When AlAs (aluminum arsenide) in F-43m (pure shear stress on the (110) plane in the [1-10] direction) is calculated with RPBE (remark: not checked against measurements; another distortion may set in much earlier), the γ_eng at τ_peak is 42 %.

When an F atom (in F4W; bonded to W) of the adsorbed product of the step WF5* → WF4* + F* (earlier: WF6 dissociates at its bond to F) on clean (111) surface of aluminum (0.91 nm⁻² coverage) is calculated with PBEsol ΔSCF on r2SCAN+rVV10 geometries (remark: its lab check passed, but had no case like this; not fully relaxed in its magnetic state; may be in another magnetic state; the product may have lower forms), the BE(F 1s) relative to the Fermi edge with single-line experimental calibration is 684.54 eV.

We ran DD-r2SCAN on a F–Na defect pair (F_i–Na_Ca) in alpha-CaF2 (lowest-energy configuration for each charge state) (remark: the supercell may bias an open shell's anisotropy; not checked against measurements) and found that its min. slope of formation energy vs. (001) biaxial tensile strain across orientational variants of the defect, q = +1, EF = VBM is -145 meV/%, its biaxial strain coefficient of the defect formation energy ((001) plane, tensile positive), highest value over all orientations, charge state +1, Fermi energy at the valence-band edge is -119 meV/%, its dE_f/dε for uniaxial stress ∥ [110] (ε > 0 in tension, q = +1, EF = E_VBM, min. over orientations) is -45 meV/% and its max. dE_f/dε over orientations (uniaxial stress ∥ [110], tensile ε > 0, q = +1, EF = E_VBM) is -20 meV/%.

We ran r2SCAN+rVV10//rev-vdW-DF2 on the reaction Ru(hfac)2(CO)2* → Ru(hfac)2(CO)* + CO* on Ru(0001) precovered with 15.7 Zn per nm² (1.59 nm² cell, hfac: hexafluoroacetylacetonate) (remark: the same calculation in rev-vdW-DF2 missed its lab check on clean surfaces' barriers) and found that its forward activation barrier from the adsorbed reactant is 1.64 eV and its transition-state energy referenced to the vapour-phase reactant is 1.00 eV.

When NH2 on a (2×2)-O overlayer at fcc hollows on Pt(111), θ_O = 1/4 ML (undissociated, 0.94 molecules/nm²) is calculated with r2SCAN+rVV10 (remark: not checked against measurements), the E_ads (negative for stable adsorption) is -2.30 eV.

When the reaction CH2C* → CH2* + C* on Al/Cu-terminated θ-CuAl2(101) is calculated with optB88-vdW//rev-vdW-DF2 (remark: not checked against measurements; the surface itself rearranges), the energy change of the surface reaction, each species adsorbed on its own is 0.44 eV.

When the mean spectrum of 56 random O atoms in amorphous In-Ga-Zn oxide (In:Ga:Zn = 2:1:2) (defect-free, 1 eV broadening, energy scale calibrated to ZnO's measured peak) is calculated with r2SCAN with half a core hole (remark: not checked against measurements; a learned potential made the glass), the cross-section at the top of the only O K-edge NEXAFS peak is 0.92 Mb.

We ran transition-state theory on HSE06-D3(BJ)//r2SCAN+rVV10 on the reaction Ge-H* + InMe3 → Ge-Me* + InHMe2 (ligand's swap with surface hydrogen) on dimerized Ge(100)-(2×1), θ(H) = 1 ML, one H on every dimer atom (lateral cell area of 1.28 nm²) (remark: not checked against measurements) and found that its log10 of the rate coefficient in s⁻¹ for crossing the barrier out of the adsorbed state at 300 °C is 1.3 and its log10 of the rate coefficient in s⁻¹ for crossing the barrier out of the adsorbed state at 400 °C is 3.0.

When an isolated Ti adatom on Co(0001) under 3% biaxial tensile strain is calculated with RPBE, the distance to the closest Co atom at the transition state for the easiest surface hop is 2.30 angstrom, the height above the topmost atom of the clean surface at the saddle point of the lowest-barrier hop is 1.74 angstrom, the Bader partial charge at the lowest-barrier hop's transition state is 0.91 e and the absolute Hirshfeld spin moment of the adatom at the saddle point of the easiest hop is 1.30 Bohr magnetons.

We ran HSE06 on r2SCAN geometries on a Ga atom (bonded to 5 O; to 4 O without the defect; 3.98 Å from the defect) at interstitial H (charge -1; as H on metal; nearest metals Ga at 1.6 Å, Ga at 1.8 Å, Ga at 2.8 Å, Ga at 2.8 Å and Ga at 3.0 Å) in amorphous Ga2O3 (a-Ga2O3) (remark: such values missed their lab check; a learned potential made the glass; usually not the lowest form at this charge; includes a lasting rearrangement of the glass) and found that its ⁷¹Ga quadrupolar coupling constant C_Q is -16.3 MHz.

We ran LC-ωPBE-D3(BJ)/SMD//B3LYP-D4 on the wet-etch step in which aqueous HF2⁻ and NH4⁺ together break the Ta-O bond of the Ta2O5 model TaO(OH)2-OTaO(OH)2 (route starting with metal binding of the new group, in 1 M pre-associated etchant with 3 extra explicit solvent waters) (remark: this method missed its lab check; the vibrations don't confirm a saddle; includes the metal's uptake of water; the metal may hold too few waters; forms with a further bridge, which can be much lower, were left out) and found that its Gibbs free energy of TS2 (Ta–F bond formation) relative to the separated reactants at 25 °C is -106.3 kJ mol⁻¹.

We ran r2SCAN+rVV10 on AbbA BccB → AbbA CaaC sliding of GaSe-type Ga2SSe (Se-Ga-Ga-S from the bottom) on GaSe-type Ga2SSe (S-Ga-Ga-Se from the bottom) (stacking listed bottom to top, anions in uppercase) (remark: not checked against measurements; the shear stress is rough) and found that its peak shear stress between the layers is 248 MPa.

When gaseous MnCp(CO)(SMe2) (name: carbonyl(cyclopentadienyl)(dimethyl sulfide)manganese) is calculated with G0W0@ωB97X-D3(BJ)//ωB97X-D3(BJ) (remark: not checked against measurements), the BE of occupied level 7 (levels counted from the highest, degeneracies grouped) is 8.8 eV, the BE of occupied level 8 (levels counted from the highest, degeneracies grouped) is 9.5 eV, the BE of occupied level 9 (levels counted from the highest, degeneracies grouped) is 9.9 eV, the BE of occupied level 10 (levels counted from the highest, degeneracies grouped) is 10.0 eV, the BE of occupied level 11 (levels counted from the highest, degeneracies grouped) is 12.3 eV and the BE of occupied level 12 (levels counted from the highest, degeneracies grouped) is 12.4 eV.

When an O atom (bonded to 4 In; 2.74 Å from the defect) at an O vacancy with one H 3.5 Å away (charge -1; as H on metal; the missing O was bonded to 2 In and 1 Ga; the metals nearest to the vacant site are In at 1.7 Å, In at 1.8 Å, In at 2.1 Å, In at 3.0 Å and In at 3.6 Å) in amorphous mixed oxide of indium, gallium and zinc in the atomic proportions 4:1:1 is calculated with r2SCAN (remark: such values missed their lab check; a learned potential made the glass; it may ionize in a larger cell; metals trap two of the electrons, and in HSE06 such forms are almost never as stable as charge +1), the ¹⁷O quadrupole coupling C_Q (eQV_zz/h) is 3.19 MHz and the EFG asymmetry parameter η is 0.76.

We ran LDA on r2SCAN+rVV10 geometries on a free-standing wurtzite (P6_3mc) AlN(0001) slab with 7 cation layers (2×2 supercell, 3 OH⁻ added on the face P points toward and 3 H⁺ on the opposite face, 1 substitutional In_Al per 33 Å² in the outermost cation layer of that opposite face) (remark: the same calculation in r2SCAN+rVV10 missed its lab check) and found that its segregation energy of indium relative to the middle of the film, negative if favourable is -0.089 eV per In.

When the reaction cyclo[CH2CH2CH2CHCH]* → cyclo[CH2CH2CHCHCH]* + H* on Ni/Si-terminated NiSi(010) (axes b < a < c) is calculated with rev-vdW-DF2 (remark: the saddle has no imaginary mode on a rigid slab; the barrier may be too low, as DFT didn't follow the whole path), the length of the breaking C-H bond in the transition state is 2.45 angstrom, the net QTAIM charge on the adsorbate in the transition state is -1.73 e and the E_ZPE(TS) − E_ZPE(IS) is -0.15 eV.

We ran BEEF-vdW on rev-vdW-DF2 geometries on an ordered monolayer of the silanetriol C6H3F5O3Si (O-H* + R-Si(OH)3 → O-Si(OH)2R* + H2O, R = pentafluorophenyl) on hydroxylated α-Al2O3(0001), with 15.3 bridging OH per nm² (remark: not checked against measurements; the silanes aren't cross-linked; a small difference, which magnifies errors) and found that its reaction energy ΔEr per molecule inserted into the monolayer (from 2.56 to 3.41 molecules/nm², negative if downhill) is 1.0 eV.

We ran HSE06-D3(BJ) on r2SCAN+rVV10 geometries on AbC BaC-stacked ZrSSe on ZrS2, with ZrSSe ordered S-Zr-Se from the bottom (atomic planes listed from the bottom, A/B/C for anions, layers strained to share one in-plane unit cell) (remark: not checked against measurements) and found that its electrostatic potential step Δφ across the slab (vacuum above minus below) is -53.7 mV.

We ran transition-state theory on RPBE//r2SCAN+rVV10 on the etch step (*Ge)(*Si)GeCl2 → the surface without it + GeCl2(g) (GeCl2 leaving; once the site has reacted with 1 HCl) on Cl/Si0.5Ge0.5(100)-(2×1) at a coverage of one Cl on each dimer atom (at the Ge that starts bonded to Cl at 2.17, Cl at 2.18, Si at 2.41 and Ge at 2.45 Å, whose 2.41 Å bond breaks, whose 2.45 Å bond breaks, 1.22 nm² cell) (remark: r2SCAN+rVV10 missed its lab check on barriers; includes the strain of a crowded layer; one random arrangement of the alloy) and found that its log10 of the barrier-crossing rate constant in s⁻¹ at 25 °C is -5.5, its log10 of the barrier-crossing rate constant in s⁻¹ at 250 °C is 2.7 and its log10 of the barrier-crossing rate constant in s⁻¹ at 600 °C is 7.0.

When a Cl atom (bonded to Ta; Cl-Ta 2.32 Å) of intact adsorbed TaCl5 on clean (-111) face of ZrO2 in the monoclinic phase (0.75 nm⁻² coverage) is calculated with PBEsol ΔSCF on r2SCAN+rVV10 geometries (remark: its lab check passed, but had no case like this), the EB(Cl 2p3/2) (adsorbate-free surface E_vac = 0, calibrated to one experimental line) is 203.66 eV.

When a Zn atom (bonded to 4 O; 3.32 Å from the defect) at an O vacancy holding one H (charge -1; as H on metal; the missing O was bonded to 2 In and 2 Zn; nearest metals Zn at 2.0 Å, In at 2.0 Å, Zn at 2.2 Å, In at 2.4 Å and Zn at 3.1 Å) in amorphous mixed oxide of indium, gallium and zinc in the atomic proportions 5:1:6 is calculated with HSE06 on r2SCAN geometries (remark: such values missed their lab check; a learned potential made the glass; it may ionize in a larger cell; metals trap two of the electrons, and in HSE06 such forms are almost never as stable as charge +1), the ⁶⁷Zn C_Q is -11.2 MHz.

When a vacancy–B defect pair (V_N–B_Si) in beta-N4Si3 (3-fold Si-coordinated N site, mean distance 1.73 Å, total magnetic moment 0 μB for q = +2 and 1 μB for q = +1) is calculated with HISS + one-dimensional multiphonon theory with HSE06 coupling (remark: one charge is never the lowest (negative U); from an extrapolated curve; other routes probably dominate; such values missed their lab check badly, and real capture can be far faster), the direct multiphonon-emission cross section for conduction-band electron capture at 300 K, q = +2 is 2.7e-21 cm².

When intermetallic CuPd in Pm-3m ([111] tensile deformation with full transverse and shear relaxation) is calculated with r2SCAN (remark: past the first instability in r2SCAN), the transverse strain perpendicular to the loading direction and to [1-10] at 10% tensile strain is -2.5 %, the transverse strain perpendicular to the loading direction and to [1-10] at 12.5% tensile strain is -3.1 %, the transverse strain perpendicular to the loading direction and to [1-10] at 15% tensile strain is -3.6 %, the transverse strain perpendicular to the loading direction and to [1-10] at 17.5% tensile strain is -4.2 %, the transverse strain perpendicular to the loading direction and to [1-10] at 20% tensile strain is -4.8 % and the transverse strain perpendicular to the loading direction and to [1-10] at 22.5% tensile strain is -5.4 %.

We ran PBEsol on rescaled r2SCAN geometries on a freestanding 2.94 nm (110) film of MoSi2 (molybdenum silicide) in I4/mmm (13-atomic-layer slab, ordered F adsorption on the top side at a coverage of 5.6 × 10¹⁴ atoms/cm², conduction along [1-10] at 300 K) (remark: not checked against measurements) and found that its ballistic conductance per unit width at E − EF = -0.2 eV is 9.45 G₀/nm, its ballistic conductance per unit width at E − EF = -0.1 eV is 7.41 G₀/nm, its ballistic conductance per unit width at E − EF = +0.1 eV is 8.89 G₀/nm and its ballistic conductance per unit width at E − EF = +0.2 eV is 8.63 G₀/nm.